Crystal & Space group & Functional & Formation enthalpy [eV/atom] \\
\hline
CaAgSe₂ & P4/mmm & r²SCAN & -1.12 \\
C₁₃H₁₁Br₂NO₃S₂ & P1̄ & r2SCAN+rVV10 & -0.18 \\